[r2SCAN+rVV10] one Re atom on free-standing monolayer h-BN with a four-atom hole (one N and its three neighbours) whose 6 rim atoms each carry one H, where it lands: Bader charge of Re = 0.05 e, Hirshfeld moment of Re = 4.90 μB, net spin moment = 5 μB, shortest Re-H distance = 3.06 Å, shortest Re-B distance = 3.14 Å